1. M-phase (P21/c) ZrO₂ (001) film with 6 layers of metal ions and vacuum on both sides, 2×1 cell, bare, 2 Y_Zr + 1 V_O per 54 Å² cell, dopants in the second cation layer: one-shot HSE06 on r2SCAN+rVV10 orbitals and geometries (remark: the same calculation in r2SCAN+rVV10 missed its lab check; includes a lasting rearrangement of the host; the doped film is only metastable with the dopants in the middle) segregation energy from the film's middle (negative if favorable) -0.622 eV per Y